When Pt (Fm-3m) is measured, the bulk modulus is 276 GPa (fcc). According to DFT-PBEsol, Pt [Fm-3m] has a B<sub>0</sub> of 291 GPa. At the DFT (LDA) level, Lu2GaScO6 [P-6m2] (+4.5% shear strain between [11-20] and [1-100]) shows a directionally averaged hole effective mass (harmonic mean) of 1.417 mₑ, a strain energy of 5.283 meV atom⁻¹ and a shear stress of 3.095 GPa. According to rigid-ion Morse (force field), ordered Mg<sub>0.5</sub>Zn<sub>0.5</sub>O [Pmn2<sub>1</sub>] has a total energy with respect to the Pmc21-ordered phase of 0.202 meV atom⁻¹. At the DFT (LDA) level, ScFeGe (scandium iron germanide) [P-62m] shows a magnetic moment per atom of 0.5 μB/atom.